Computed values

With r2SCAN+rVV10 with HSE06 band edges, we obtain for Pr vacancy in Cs3Pr2PmS6 (C2/m) (remark: further charges may be stable) a number of unpaired spins in the +3 charge state (4f electrons not counted) of 0.00, a number of unpaired spins in the +1 charge state (4f electrons not counted) of 0.00, a number of unpaired spins in the -1 charge state (4f electrons not counted) of 0.00, a number of unpaired spins in the -2 charge state (4f electrons not counted) of 1 and a number of unpaired spins in the -3 charge state (4f electrons not counted) of 0.00.

Calculations on Ti on Zr's site next to a vacancy of Zr in monoclinic ZrO2 (P21/c) with PBE0 (remark: some electrons of Ti_Zr–v_Zr(-5) may be the host's own; Ti_Zr–v_Zr(-5) may not be converged; Ti_Zr–v_Zr can rearrange into a lower defect; v_Zr can rearrange into a lower defect) yield an Eb for Ti_Zr^{-1} + V_Zr^{-4} -> (Ti_Zr–V_Zr)^{-5} (energy released on pairing) of -0.46 eV.

Calculations on the (100) surface plane of SnGa2O4 (Ama2) (SnO-terminated, with O beneath, from the bulk band edges) with HSE06 yield an E_vac − E_VBM of 6.8 eV.

Calculations on the strontium vacancy in SnSr6O8 (Fm-3m) (defect formation energy minimized over growth conditions) with r2SCAN with HSE06 band edges yield a formation energy ΔEf with the Fermi level at the center of the bandgap of 2.09 eV.